Simulation summary

Calculations on the reaction Rh(C2H4)2* → Rh(C2H4)* + C2H4* on Rh(211) with rev-vdW-DF2 (remark: the barrier may be too low, as DFT didn't follow the whole path; an earlier saddle may be higher) yield a d$_{TS}$(Rh-C), breaking bond of 2.60 angstrom, a ν‡ (magnitude of the imaginary frequency, fixed slab) of 59 cm^-1, a net atomic Bader charges summed over the adsorbate in the transition state of -0.21 e and a ZPE correction to the forward barrier of -0.07 eV.